With PBEsol+D3(BJ), we obtain for fluorite ceria (ε_biax = +1% in the (111) plane) an energy difference ΔE with respect to the unstrained lattice of 2.058 meV per atom and a mean in-plane stress σ∥ (positive = tensile) of 2.589 GPa.
Calculations on LT-GePtTi (ε_biax = -3% in the (110) plane) with SCAN+rVV10 yield an energy difference ΔE with respect to the unstrained lattice of 32.09 meV per atom and a mean in-plane stress σ∥ (positive = tensile) of -11.20 GPa.